First-principles data

gaseous VO(OMe)2, name: dimethoxooxovanadium by B2GP-PLYP-D3(BJ)//ωB97X-D3(BJ) (remark: not checked against measurements) -> vertical ionization energy 7.54 eV, adiabatic ionisation potential (AIP) 7.44 eV, EA_v 0.40 eV, AEA 0.84 eV, anion vertical detachment energy 1.37 eV
isolated Rh adatom on Rh(111) with in-surface Si at a concentration of 1/4 ML by DFT-PBEsol (remark: the added element's arrangement is assumed) -> d(ad–Si), shortest, most stable site 2.19 Å, height h at the preferred adsorption site, above the top atom of the clean surface 1.49 Å, Bader charge q in the most favorable site -0.47 e, abs(ms) of the adatom from Hirshfeld partitioning, lowest-energy adsorption site 0.00 μ_B
amorphous SiO2 with 4.1 OH per nm², band of the symmetric N-C stretch of CH3 bonded to N (mixed with the rock of CH3 bonded to N; one mode per cell) at the reacting site after the step O-H* + O-Hf(C5H5)(NMe2)2* → (O)2Hf(C5H5)(NMe2)* + HNMe2 (earlier: HfCp(NMe2)3 binds at O-H and loses NMe2 as HNMe2), 1.5 nm² cell by DFT-PBEsol (remark: one small patch, and a learned potential made the glass; the product may have lower forms) -> mean bond length ⟨r⟩ of the stretching bonds 1.462 Å
Al(110) + 13.3 S/nm² (adsorbed on the bare surface), 0.90 nm² slab cell by r²SCAN+rVV10 (remark: a rebuilt layer, which a real surface needn't reach; from a provisional projection) -> ⟨ICOHP⟩ of S–Al bonds for an added S atom bound to 3 Al with at least one of them over 0.6 Å higher than itself -4.66 eV, average S-Al bond order (ICOBI) for added S bonded to 3 Al (at least one of them more than 0.6 Å above the S) 0.65
bare Co(0001), C atom (in C6H6N; bonded to H and 2 C, and to 2 Co of the surface) of the adsorbed product of the step aniline → NHPh* + H* (aniline dissociates at a bond to H), coverage 1.19 per nm² by r²SCAN+rVV10 (remark: the product may have lower forms) -> internuclear distance of the carbon-hydrogen bond 1.10 Å, C-C bond length (min) 1.43 Å, longest C–C bond 1.44 Å, shortest C–Co bond length to the surface 2.30 Å, distance from C to the farthest surface Co atom bonded to it 2.36 Å, height z (z = 0 at the top heavy atom of the adsorbate-free surface) 1.9 Å
amorphous Al2O3 with 7.2 OH per nm², surface O atom (bonded to H and Al, and to Si of the adsorbate; 0.1 Å below the adsorbate-free surface's top heavy atom) beside intact adsorbed SiCl4, coverage 0.90 per nm² by r²SCAN ΔSCF on r²SCAN+rVV10 geometries (remark: its lab check passed, but had no case like this; one small patch, and a learned potential made the glass; the surface is metastable, as it has a lower form; a bond of the surface opens) -> O 1s core ionization energy (relative to the vacuum level of the surface with no adsorbate, calibrated using one experimental peak) 538.83 eV, O 1s chemical shift referenced to the substrate's own O 1s line 2.80 eV, initial-state contribution to the O 1s core-level shift relative to the substrate peak 2.24 eV, core-hole screening contribution to the O 1s BE shift relative to the substrate signal 0.56 eV
Al at the Σ11 symmetric tilt grain boundary of bcc Mo with boundary plane (113) and tilt axis [1-10], segregation site: most open Mo, boundary area per solute atom = 0.99 nm² by DFT-r2SCAN (remark: this method missed its lab check) -> segregation energy relative to a substitutional site in bulk Mo (negative = favorable segregation) -0.17 eV
isolated Ti⁰–Bi⁰ atom pair, lowest-lying state found, classical elastic scattering, repulsive part of the interaction, vs. relative kinetic energy by scalar-relativistic LDA (remark: not checked against measurements) -> transport cross section at 100 eV 4.97 Å², transport cross section at 300 eV 3.07 Å², transport cross section at 1000 eV 1.65 Å², transport cross section at 3000 eV 0.874 Å²
monoclinic HfO2 (space group P2_1/c), W interstitial (W_{i}), charge -1, spin 1/2, about C1 symmetry, nucleus: O with 3 Hf at 2.10 to 2.17 Å and 1 W at 2.17 Å, 2.17 Å from the atom with the most spin by DD-PBE0 on HSE06 geometries -> isotropic hyperfine interaction with the oxygen-17 nucleus -3.07 MHz, ¹⁷O anisotropic HFCC A_aniso (A∥ = A_iso + 2A_aniso) -2.82 MHz, eQV_zz/h at the ¹⁷O nucleus -2.18 MHz, local spin population from Voronoi analysis 0.020 electrons
WOCl4* + SiH3* -> WOCl3* + SiH3Cl* on Si-terminated tetragonal WSi2 (112) by RPBE//rev-vdW-DF2 (remark: further bonds break past the saddle) -> E_act vs. separately adsorbed reactants 1.39 eV
TiN(111) ending in a complete oxygen layer at the would-be nitrogen sites, with every third O atom bonded to H, reaction OH* + EtOH → OEt* + H2O (EtOH = ethanol), 10 Pa gas pressure, 0.93 nm² cell by transition-state theory on rev-vdW-DF2//r²SCAN+rVV10 (remark: this method missed its lab check on sticking probabilities) -> Arrhenius activation energy of the reaction from the adsorbed state at 250 °C 2.29 eV, log10 of the surface reaction rate constant relative to the adsorbed state, k in s⁻¹, T = 250 °C -9.8, log10 of the reverse rate constant in s⁻¹ at 250 °C -11.3, log10 of the reaction probability at 250 °C -20.3
Ru (0001), bare, reaction HfI4 → HfI3* + I* at a full inhibitor layer of acetylacetone (enol) (bound by Hacac → C5H7O2* + ½ H2; 2.5 per nm²), less one molecule per cell,, in-plane cell area 1.57 nm² by rev-vdW-DF2//r²SCAN+rVV10 (remark: not checked against measurements; from a constrained structure, not a true saddle; the inhibitors move aside, over an unknown barrier) -> transition-state energy relative to the separated reactants -3.43 eV, ΔE‡ shift of the TS level by the inhibitor (inhibited − uninhibited, best site on each) 1.51 eV
amorphous Ga-Zn oxide (Ga:Zn = 1:2), O atom (bonded to 2 Ga and 2 Zn; 3.89 Å from the defect) at interstitial H (charge -1; as a hydroxyl; nearest metals Zn at 2.4 Å, Ga at 2.4 Å, Zn at 2.4 Å, Zn at 2.7 Å and Zn at 2.7 Å) by HSE06 on r²SCAN geometries (remark: such values missed their lab check; a learned potential made the glass; metals trap two of the electrons, and in HSE06 such forms are almost never as stable as charge +1) -> C_Q (e²qQ/h) of ¹⁷O 0.94 MHz
otherwise H-passivated Si(001)-2×1 surface with non-rebonded SB steps, reaction GeH3* + H* → GeH2* + H2(g) (elimination from an adsorbed fragment; the group's H leaves with the other site's H) at two neighbouring atoms of a step's edge (Si-GeH3 and Si-H), in-plane supercell area 4.73 nm² by r²SCAN+rVV10 -> E_ZPE(TS) − E_ZPE(initial state) -0.13 eV
(11-20)-plane 180° domain wall of wz-InN, armchair boundary between domains of opposite polarity by HSE06 on r²SCAN+rVV10 geometries (remark: not checked against measurements) -> wall energy 233.9 mJ/m², domain-wall motion barrier per unit wall area 210.0 mJ/m²
aqueous oxidation of the Si-C bond of Si(OSiH3)3-CH3 (a cluster model of a low-k organosilicate) by H2O2 with F⁻, extra explicit H2O: 3, etchant: 1 M and preassociated, oxidation: multistep by ωB97M-V/SMD//B3LYP-D4 (remark: this method missed its lab check; the change with temperature is unreliable) -> largest free energy barrier at 80 °C measured from the reactants or any preceding minimum 169.3 kJ mol⁻¹, log₁₀(k_TST/s⁻¹) per bond (80 °C, [preassociated etchant] = 1 M) -12.2